Computed values

With HSE06 hybrid DFT, we obtain for ordered SrAgP$_{0.5}$Sb$_{0.5}$ (P-6m2) (+4.5% (10-10) biaxial strain, out-of-plane dimension fixed) a strain energy E$_{s}$ of 32.97 meV/atom and an average in-plane stress (σ$_{xx}$ + σ$_{yy}$)/2 (tensile > 0) of 4.010 GPa.
With PET-MAD-S 1.6 (machine-learned potential), we obtain for Ga$_{2}$TeSe$_{4}$ (I4/m) (ε_[001] = -1%, uniaxial) a strain energy E$_{s}$ of 0.583 meV/atom and a uniaxial tensile stress (negative in compression) of -0.703 GPa.
Calculations on ordered AgGe$_{0.5}$Si$_{0.5}$Te$_{2}$ (Fmm2) ([001] axis strained by +2%, remaining dimensions unchanged) with PET-OMat-S (machine-learned potential) yield a strain energy E$_{s}$ of 1.315 meV/atom and a uniaxial tensile stress (negative in compression) of 0.670 GPa.
Calculations on C$_{6}$N$_{6}$O$_{3}$ (P2$_{1}$) (biaxially strained by +1.5% in the (001) plane) with rVV10 yield a strain energy E$_{s}$ of 0.228 meV/atom and an average in-plane stress (σ$_{xx}$ + σ$_{yy}$)/2 (tensile > 0) of 0.188 GPa.
With PET-MAD-S 1.6 (machine-learned potential), we obtain for Ga$_{2}$AlN$_{2}$P (Imm2) (+1% (010) biaxial strain, out-of-plane dimension fixed) a strain energy E$_{s}$ of 2.770 meV/atom and an average in-plane stress (σ$_{xx}$ + σ$_{yy}$)/2 (tensile > 0) of 3.180 GPa.
With DFT (PBEsol), we obtain for ordered Ga$_{0.25}$In$_{0.25}$Al$_{0.5}$N (C2/m) (ε_[001] = -0.75%, uniaxial) a strain energy E$_{s}$ of 0.653 meV/atom and a uniaxial tensile stress (negative in compression) of -2.785 GPa.
Calculations on Mn$_{2}$Ga$_{2}$Si (P-3m1) (biaxially strained by -2% in the (0001) plane) with PET-OMat-S (machine-learned potential) yield a strain energy E$_{s}$ of 8.996 meV/atom and an average in-plane stress (σ$_{xx}$ + σ$_{yy}$)/2 (tensile > 0) of -5.079 GPa.
Calculations on CdSr2RhO5 (Immm) (-2.25% biaxial strain in the (001) plane) with MACE-MPA-0 (machine-learned potential) yield a strain energy E$_{s}$ of 9.559 meV/atom and an average in-plane stress (σ$_{xx}$ + σ$_{yy}$)/2 (tensile > 0) of -4.950 GPa.
Calculations on AuAg$_{2}$Sn$_{4}$ (C2/m) (+3% (001) biaxial strain, out-of-plane dimension fixed) with PET-OMat-S (machine-learned potential) yield a strain energy E$_{s}$ of 14.94 meV/atom and an average in-plane stress (σ$_{xx}$ + σ$_{yy}$)/2 (tensile > 0) of 3.088 GPa.
With SevenNet-0 (machine-learned potential), we obtain for ordered Y$_{3}$Sc$_{0.5}$In$_{0.5}$N$_{4}$ (C2/m) (+2% (001) biaxial strain, out-of-plane dimension fixed) a strain energy E$_{s}$ of 12.98 meV/atom and an average in-plane stress (σ$_{xx}$ + σ$_{yy}$)/2 (tensile > 0) of 7.074 GPa.
With MACE-MPA-0 (machine-learned potential), we obtain for Mg$_{2}$PdAl (P4/mmm) (ε_[100] = -1.2%, uniaxial) a strain energy E$_{s}$ of 0.342 meV/atom and a uniaxial tensile stress (negative in compression) of -0.512 GPa.
Calculations on InGa$_{3}$N$_{3}$Sb (Cm) (biaxially strained by -1.2% in the (001) plane) with DFT (PBEsol) (remark: doubtful) yield a strain energy E$_{s}$ of 1.539 meV/atom.
With DFT (PBEsol), we obtain for ordered Ba$_{0.75}$Sr$_{0.25}$Mg (P4/mmm) (ε_[001] = +3%, uniaxial) (remark: doubtful) a strain energy E$_{s}$ of 0.413 meV/atom.
Calculations on boron nitride (P-6m2) (ε_[1-100] = +1%, uniaxial) with r2SCAN+rVV10 yield a strain energy E$_{s}$ of 2.303 meV/atom and a uniaxial tensile stress (negative in compression) of 8.745 GPa.
With DFT (PBEsol), we obtain for beta-molybdenum disilicide (+1.6% (10-10) biaxial strain, out-of-plane dimension fixed) a strain energy E$_{s}$ of 11.22 meV/atom and an average in-plane stress (σ$_{xx}$ + σ$_{yy}$)/2 (tensile > 0) of 8.364 GPa.
With PET-OMat-S+D3(BJ) (machine-learned potential), we obtain for β-indium monoselenide (under +3.6% shear between [1-100] and [11-20]) a strain energy E$_{s}$ of 2.299 meV/atom and a shear stress σ$_{s}$ of 0.722 GPa.
With r2SCAN+D3(BJ), we obtain for C$_{4}$H$_{6}$Cl$_{10}$Ge$_{4}$ (P-1) (ε_[010] = -0.5%, uniaxial) a strain energy E$_{s}$ of 0.001 meV/atom and a uniaxial tensile stress (negative in compression) of -0.057 GPa.